Calculated properties

Crystal	System	Method	Remark	Binding energy (positive if bound) relative to interstitial F 6.1 Å into the amorphous InGaZn4O7 (Fermi level at the VBM of amorphous InGaZn4O7) [eV]	Binding energy (positive if bound) relative to interstitial F 6.1 Å into the amorphous InGaZn4O7 (Fermi level at mid-gap of amorphous InGaZn4O7) [eV]	Binding energy (positive if bound) relative to interstitial F 6.1 Å into the amorphous InGaZn4O7 (Fermi level at the CBM of amorphous InGaZn4O7) [eV]
an O vacancy with added F near the interface of amorphous HfO2 on amorphous InGaZn4O7	6.7 Å into the amorphous InGaZn4O7 from interface 1	r2SCAN meta-GGA	one site in one model; a lower structure may be missing; not checked against measurements	0.88	0.88	0.88